First-principles data

At the LDA level, Hf5O3Zr (space group R3) shows a theoretical VBM–CBM gap of 0.0 eV. According to HSE06, Y3Co7Au2 (space group R-3m) has a theoretical VBM–CBM gap of 0.0 eV. According to HSE06, Rh3Ir5 (space group I-4m2) has a theoretical VBM–CBM gap of 0.0 eV. According to PET-OMAD-S (machine-learned potential), CdPb2S6Sn3 (space group C2/m) (-1% uniaxial strain parallel to [100]) has an elastic strain energy of 0.563 meV/atom and a uniaxial stress (+ tensile, − compressive) of -0.744 GPa. According to r2SCAN, FHMg (space group Pmn21) has a cell volume per atom of 10 Å³/atom. At the HSE06 level, Ba2N4TiZr (space group P4mm) shows a theoretical smallest direct gap of 1.920 eV. According to r2SCAN+D3(BJ), HfSe2SnTe2 (space group Pm) ((001) biaxial strain, ε = -1%) has a theoretical VBM–CBM gap of 0.0 eV. At the PBEsol+SOC level, Bi2O6U (space group P-3m1) ((0001) biaxial strain, ε = +0.5%) shows an elastic strain energy of 0.545 meV/atom and a mean in-plane stress (negative in compression) of 1.208 GPa. At the PET-OMat-S (machine-learned potential) level, Mn4NbTi3 (space group Pmmm) shows a G_Hill of 63.77 GPa, an isotropic Young's modulus in the Voigt–Reuss–Hill (VRH) scheme of 170.2 GPa, a νH of 0.335, a longitudinal wave velocity of the polycrystalline aggregate of 6.070 km/s, a polycrystalline shear wave velocity of 3.025 km/s and a Debye temperature from elastic constants of 423.4 K. According to r2SCAN, Ni2PtTi (space group P4/mmm) ((001) plane strained biaxially by +3%, remaining dimensions unchanged) has a theoretical VBM–CBM gap of 0.0 eV. At the r2SCAN level, C3Y2Zr (space group P-3m1) shows a formation enthalpy of -0.5 eV atom⁻¹. According to PBE, Fe2Tl2As (space group Fmm2) has a cell length a of 6.647 angstrom, a lattice parameter b of 10.37 angstrom and a lattice constant c of 6.316 angstrom.